Simulation summary

Lu2HfN3 (space group P-3m1, No. 164)
functional: r2SCAN
K_0: 219 GPa